Computed values

[rev-vdW-DF2] VSeTe (No. 187), under biaxial strain of -3.6% in the (0001) plane: strain perpendicular to the (0001) plane = 3.266 %
[PW91] HfWCSi (No. 160) (remark: doubtful): average DOS within approximately ±0.2 eV of the Fermi level = 0.280 states/eV per atom